Computed values

amorphous In-Ga-Zn-O (In:Ga:Zn = 3:2:1), O atom (bonded to 1 In and 2 Ga; 3.19 Å from the defect) at an O vacancy holding one H (charge -1; as H on metal; the missing O was bonded to 2 In and 2 Ga; nearest metals Ga at 1.6 Å, In at 2.1 Å, Ga at 2.2 Å, In at 2.8 Å and Zn at 3.4 Å)
functional: r2SCAN
remark: such values missed their lab check; a learned potential made the glass; it may ionize in a larger cell; metals trap two of the electrons, and in HSE06 such forms are almost never as stable as charge +1
quadrupole coupling C_Q of ¹⁷O: 4.50 MHz
field-gradient asymmetry η: 0.22

gas-phase abstraction reaction of Pt(CH3)2(CO)2 with CH3 to give Pt(CH2)(CH3)(CO)2 and CH4
functional: ωB97X-D3(BJ)
reaction entropy at 298 K and 1 bar: -9.9 J/(mol K)
zero-point contribution to the reaction enthalpy: 5.5 kJ/mol

interstitial hydrogen in amorphous indium gallium zinc oxide (In:Ga:Zn = 2:2:1), simulation cell of 168 atoms, sample ID 7
functional: DD-PBE0 + transition-state theory with r2SCAN prefactors
remark: a learned potential made the glass; the activation energy is too high, to judge by measurements
log10 of the defect's diffusivity in cm²/s (charge +1, at 100 °C): -15.7
log10 of the defect's diffusivity in cm²/s (charge +1, at 200 °C): -12.8
log10 of the defect's diffusivity in cm²/s (charge +1, at 300 °C): -10.8
log10 of the defect's diffusivity in cm²/s (charge +1, at 400 °C): -9.5

RuHF4 + H2 → RuH2F3 + HF (gas-phase protonolysis)
functional: transition-state theory with Eckart tunneling on PBE0-D3(BJ)//ωB97X-D3(BJ)
remark: the same calculation in ωB97M-V missed its lab check on rates; a lower saddle may exist; one step's saddle wasn't found in DFT; needs a change of spin, so may be far slower
log10 of the rate constant in cm³ molecule⁻¹ s⁻¹ (100 °C, quartet path, high-pressure limit): -28.4
log10 of the rate constant in cm³ molecule⁻¹ s⁻¹ (200 °C, quartet path, high-pressure limit): -25.2
log10 of the rate constant in cm³ molecule⁻¹ s⁻¹ (300 °C, quartet path, high-pressure limit): -22.9
log10 of the rate constant in cm³ molecule⁻¹ s⁻¹ (400 °C, quartet path, high-pressure limit): -21.2

wurtzite GaN in P63mc, In on Ga's site next to Li on Ga's site, charge 0, spin 1, about C1 symmetry, nucleus: Ga with 4 N at 1.92 to 1.94 Å, 1.94 Å from the atom with the most spin
functional: DD-PBE0 on HSE06 geometries
remark: the isotropic part lacks core polarization
isotropic ⁶⁹Ga hyperfine coupling a: -50.6 MHz
axial ⁶⁹Ga hyperfine coupling b (A∥ = a + 2b): 0.92 MHz

amorphous Ga-Zn-O with Ga:Zn = 1:1, O atom (bonded to 2 Ga and 2 Zn at 1.89 to 2.16 Å), defect-free, melt-quenched sample 5
functional: r2SCAN
remark: such values missed their lab check; a learned potential made the glass
quadrupole coupling C_Q of ¹⁷O: -3.59 MHz
field-gradient asymmetry η: 0.45

hydroxylated m-ZrO2(-111) slab with 4.5 bridge-bonded OH per nm² of surface, surface O atom (bonded to H and Zr; accepting an H bond from O; 0.4 Å above the adsorbate-free surface's top heavy atom) beside intact adsorbed EtCOOH, surface coverage 0.75 nm⁻²
functional: r2SCAN on r2SCAN+rVV10 geometries
remark: at best metastable, as a reacted form is lower; a bond of the surface opens
Bader charge of O (ground state): -1.29 e
Bader charge of O (with the core hole, counting its charge): -0.80 e

RuAl(110)/α-quartz SiO2(0001) CSL heterointerface (O-terminated SiO2) with interstitial C, Γ = 1/1.26 atoms/nm², 10:6 interface supercell, twisted by 0°, SiO2 lattice strained 1.1% and -1%
functional: r2SCAN
remark: this method missed its lab check; an idealized interface, with no sites tried inside the SiO2; the partner has distorted; may not be fully relaxed; the host has moments that may be an artifact; the interface was relaxed in a higher electronic state; the conductor would break within itself first; the fracture surfaces are metastable; the bare oxygen-rich face may have a lower form
Rice-Wang change in the work of separation per solute atom (negative if embrittling) (solute on the RuAl fracture surface): -0.23 eV
change in the work of separation per area (solute on the RuAl fracture surface): -0.03 J/m²

monoclinic Ga2O3, pair made of C on the O site and Ca on the Ga site (C(O)–Ca(Ga)), charge 0, spin 1/2, on the O site with 3 Ga at a mean 1.91 Å and the Ga site with 6 O at a mean 2.00 Å, about C1 symmetry, nucleus: C with 1 O at 1.42 Å, 2 Ga at 1.95 to 2.06 Å and 1 Ca at 2.58 Å, part of the defect and with the most spin
functional: r2SCAN on HSE06 geometries
remark: in a test radical the isotropic part was over 25% off the all-electron value
isotropic ¹³C hyperfine coupling a: 163 MHz
axial ¹³C hyperfine coupling b (A∥ = a + 2b): 70.0 MHz

Si(100)-(2×1), with one Br on each dimer atom, one impact of a neutral 75 eV Ar atom, incident along the normal, aimed at a point 0.1 Å from the highest Si atom, on a line that passes 0.77 Å from Br 2.1 Å above the top and 0.10 Å from Si at the top, slab at 0 K, at the moment of the greatest force on the projectile
functional: r2SCAN
remark: not checked against measurements; one trajectory, not a mean
potential energy (relative to the slab at rest and the projectile far away): 35.13 eV

formation of SiH2(CH3)(N(CH3)2) and SiH3CH3 by gas-phase ligand metathesis of SiH(CH3)2(N(CH3)2) with SiH4
functional: r2SCAN-D4//ωB97X-D3(BJ)
remark: not checked against measurements
reaction enthalpy at 298 K: 6.7 kJ/mol

4H-SiC, pair made of a native C interstitial and O in an interstitial position (C(i)–O(i)), 4H structure, charge state -2, defect point group C1
functional: PBEsol at r2SCAN's lattice
bond length C-O (at the defect): 1.416 Å

cubic GaP, pair made of N on the P site and S on the P site (N(P)–S(P)), q = +1, point group Cs
functional: PBEsol at r2SCAN's lattice
mean distance from N to 4 Ga neighbours (for the defect's N, 64-site cell, one k-point): 2.060 Å

pseudomorphic Al0.25Ga0.75N on GaN(0001), Ga atom (bonded to 3 N at 1.97 to 2.10 Å and 1 Ga at 2.67 Å; 1.8 Å from the defect's centre; 6.4 Å into the GaN from the interface at the Ga face (0001) of GaN) at an N vacancy (charge -1; 6.2 Å into the GaN from the interface at the N face (000-1) of GaN) in a stack
functional: HSE06 ΔSCF
remark: atoms' shifts narrowly missed their lab check; one small model of the interface; the alloy is an ordered stand-in
core-level Ga 2p binding-energy shift (relative to the mean line inside the GaN without the defect): -0.86 eV

alpha-quartz SiO2 in P3221, Ga on Si's site next to interstitial Li, charge -1, spin 1/2, about C1 symmetry, nucleus: Li with 4 O at 1.80 to 2.05 Å and 1 Si at 2.63 Å, part of the defect, 2.74 Å from the atom with the most spin
functional: PBEsol on HSE06 geometries
remark: this charge is never the stable one
isotropic ⁷Li hyperfine coupling a: 3.06 MHz
axial ⁷Li hyperfine coupling b (A∥ = a + 2b): 0.79 MHz
quadrupole coupling eQVzz/h of ⁷Li: -0.21 MHz
net spin on the atom (in its Voronoi cell): 0.006 electrons

elementary reaction W(CH3)6* → W(CH2)(CH3)5* + H* on Si-terminated WSi2(112) (tetragonal phase) at a preadsorbed Si coverage of 14.5 nm⁻², periodic surface cell of 1.24 square nanometres
functional: optB88-vdW//rev-vdW-DF2
remark: the same calculation in rev-vdW-DF2 missed its lab check on clean surfaces' barriers; the search may have missed a lower arrangement of the layer; a lower path, on which other bonds change too, may exist; the barrier may be too low, as DFT didn't follow the whole path
energy of the transition state relative to the gas-phase reactant: 1.17 eV